Calculated properties

At the DFT (LDA) level, tetragonal Hf2Si (I4/mcm) shows a density of electronic states g(E) within roughly 0.4 eV on either side of the Fermi level of 0.478 states/eV per atom.

At the PET-OMAD-S (machine-learned potential) level, rhombohedral Bi7Sb (R3m) shows a mixing energy relative to Bi and Sb in the R-3m structure of 1.174 meV atom⁻¹.